Computed values

wurtzite AlN (P63mc), Ca on Al's site next to Sc on Al's site, charge +1, spin 1, about Cs symmetry, nucleus: Al with 4 N at 1.86 to 1.90 Å, 1.9 Å from the atom with the most spin, mean of 2 alike
functional: PBEsol on HSE06 geometries
remark: the isotropic part lacks core polarization
isotropic component of the aluminum-27 hyperfine interaction: -8.48 MHz
b(²⁷Al) = (A∥ − A_iso)/2: 0.23 MHz